DFT results

[rev-vdW-DF2] the reaction TaH3(Cp)* → TaH2(Cp)* + H* on Si-terminated TaSi2(10-12) (remark: this method missed its lab check; the surface itself rearranges): intrinsic activation energy of the surface step, from the adsorbed reactant = 0.31 eV
[r2SCAN+rVV10] freestanding (100)-oriented monoclinic ZrO2 (P21/c) thin film with a thickness of 6 cation layers, O → 2 F substitution, 2 per 28 Å² on each side (remark: not checked against measurements): in-plane surface stress τ in the direction of the 5.23 Å cell vector (positive in tension) = 5.23 N/m, in-plane surface stress normal to the 5.23 Å lattice vector (positive = tensile) = 1.98 N/m, shear surface stress along the 5.23 Å cell edge (absolute value) = 0.01 N/m
[transition-state theory on optB88-vdW//r2SCAN+rVV10] a-SiO2 (4.1 OH/nm²), reaction O-H* + RuO4 → O-RuO3(OH)* at a full inhibitor layer of butyltrihydroxysilane (bound by Si(nBu)(OH)3 + H* → SiC4H11O2* + H2O; 2.8 per nm²), less one molecule per cell,, A = 1.45 nm², P = 10 Pa (remark: not checked against measurements; one patch of a glass that a learned potential made; the product can fall back, so it assumes a further step that takes 1 s; the slab has a lower form; with estimated vibrations): log10(net TOF / s⁻¹) at 150 °C, without competing reactions = -15.5, log10(net TOF / s⁻¹) at 250 °C, without competing reactions = -14.9, log10(net TOF / s⁻¹) at 350 °C, without competing reactions = -14.4
[rev-vdW-DF2//r2SCAN+rVV10] hydroxylated MgO(111) surface (13.1 bridging OH per nm²) after adsorption of 8.7 HF per nm², removal of one surface atom as MgF2(g), surface unit cell of 0.92 nm² (remark: not checked against measurements; a rebuilt layer, which a real surface needn't reach; an upper bound): removal energy at the easiest site found, with any ligands taken from the surface = 6.59 eV
[transition-state theory on HSE06-D3(BJ)//r2SCAN+rVV10] Si(001)-2×1 with H termination, reaction SiH3CH3(g) + H* → SiH2CH3* + H2(g) (exchange with a surface group; the two bonds swap partners) at a surface Si atom, 2.36 nm² surface cell (remark: not checked against measurements): log10 of the pseudo-first-order rate constant (s⁻¹) for reaction of a free site with the gas at 1 Torr and 400 °C = -13.1, log10 of the pseudo-first-order rate constant (s⁻¹) for reaction of a free site with the gas at 1 Torr and 600 °C = -9.5, log10 of the pseudo-first-order rate constant (s⁻¹) for reaction of a free site with the gas at 1 Torr and 800 °C = -7.2, log10 of the pseudo-first-order rate constant (s⁻¹) for reaction of a free site with the gas at 1 Torr and 1000 °C = -5.5, log10 k for the surface reaction of the adsorbed reactant (k in s⁻¹, 400 °C) = -5.0, log10 k for the surface reaction of the adsorbed reactant (k in s⁻¹, 600 °C) = -1.0
[DFT (r2SCAN)] a-In–Ga–Zn–O with cation ratio In:Ga:Zn = 2:1:2, O atom (bonded to 2 In, 1 Ga and 1 Zn; 3.44 Å from the defect) at an O vacancy holding two H (charge 0; as two H on metals; the missing O was bonded to 2 In and 2 Zn; nearest metals In at 2.2 Å, In at 2.2 Å, Zn at 2.6 Å, Zn at 3.1 Å and In at 3.7 Å) (remark: not checked against measurements; a learned potential made the glass; with the core hole its sign may differ): initial-state O 1s binding energy relative to the average for oxygen in the defect-free film = 0.60 eV, initial-state O 1s core-level binding energy shift relative to the same atom in the defect-free structure = 0.24 eV
[ωB97M-V//r2SCAN+rVV10] GaMe3 adsorbed on bare bixbyite In2O3(111), coverage 0.56 per nm², intact (remark: not checked against measurements; at best metastable, as a reacted form is lower in r2SCAN+rVV10): adsorption energy, negative when adsorption is favourable = -1.62 eV
[rev-vdW-DF2] AlH2(N(CH3)2) on the Al/Sc-terminated Al3Sc(111) surface (remark: this method missed its lab check): surface binding energy of the adsorbate, E_b (negative if bound) = -2.04 eV, formation energy referenced to solid Al and gas-phase CH4, NH3 and H2 = 0.33 eV
[DFT (r2SCAN)] β-NiAl, Li on the Al site (LiAl) (remark: not checked against measurements): elastic dipole P, with P_ij = P δ_ij (positive for expansion of the host) = -1.8 eV
[optB88-vdW//rev-vdW-DF2] cyclo[CH(SiCl3)CHCHCHCH]* → C5H5* + SiCl3* on the Si-terminated PtSi(011) surface (b < a < c) (remark: the same calculation in rev-vdW-DF2 missed its lab check; only an estimate, as no saddle converged): intrinsic activation energy of the surface step, from the adsorbed reactant = 2.13 eV, apparent activation energy relative to the gas-phase reactant = -0.07 eV
[RPBE//rev-vdW-DF2] SiCl2I* → SiClI* + Cl* on the Si-terminated NiSi2(111) surface: intrinsic activation energy of the surface step, from the adsorbed reactant = 1.00 eV
[a collision-limit estimate on r2SCAN-D4//PBE0-D3(BJ) with Lindemann falloff] gas-phase reaction SiH2I2 → SiHI2 + H (remark: not checked against measurements): upper-limit log10 k (k in s⁻¹) at 300 °C with 100 Pa of N2 as bath gas = -16.4
[r2SCAN + harmonic transition-state theory] O vacancy near the interface of Hf0.5Zr0.5O2 on SiO2 on Si(001), 1.7 Å into the amorphous Hf0.5Zr0.5O2 from interface 2, the first interface of SiO2 with Hf0.5Zr0.5O2, total charge +1, reaction: H in the O vacancy → the vacancy + H on a nearby anion (remark: one path at one site in one model; only H's modes are counted; no tunnelling; not checked against measurements): forward H/D kinetic isotope effect at 125 °C = 2.0, forward H/D kinetic isotope effect at 400 °C = 1.6, hydrogen-to-deuterium isotope effect on the backward reaction rate at 125 °C = 3.6, hydrogen-to-deuterium isotope effect on the backward reaction rate at 400 °C = 2.3
[LAK on r2SCAN geometries] amorphous In-Zn oxide (In:Zn = 1:3), O atom (bonded to 1 In and 4 Zn at 1.95 to 2.27 Å), defect-free, quenched sample 4 (remark: such values missed their lab check; a learned potential made the glass): ¹⁷O quadrupole coupling C_Q (eQV_zz/h) = 1.18 MHz
[r2SCAN+rVV10] hydroxylated α-Al2O3(0001), with 15.3 bridging OH per nm², reaction O-H* + O-AlMeCl* → (O)2AlCl* + CH4 (later ligand exchange; following O-H* + AlMe2Cl → O-AlMeCl* + CH4; the grafted Al is bonded to one O and two OH of the surface), 1.37 nm² cell: Bader charge of reacting O (TS) = -1.59 e, Bader charge of reacting H (TS) = 0.47 e, Bader charge of reacting Al (TS) = 2.55 e, Bader charge of reacting C (TS) = -0.61 e
[HSE06-D3(BJ)//r2SCAN+rVV10 with a ωB97M-V cluster correction] (2×1) phase of H-covered Si(001), reaction Cl(g) + H* → HCl(g) (abstraction by a radical) at a surface Si atom, surface cell area 2.36 nm² (remark: not checked against measurements; an electron probably moves on adsorption; other bonds change too; the surface has already gained unpaired spins): adsorption energy of the reactant before it reacts (negative values mean binding) = -1.75 eV